When NbCo4Cu (F-43m) is calculated with DFT-LDA, the density of states N(E) averaged over approximately EF ± 0.4 eV is 1.367 states/eV per atom, the spin polarization near the Fermi level is -40.86 % and the largest single-site spin moment (m_max) is 0.692 μB.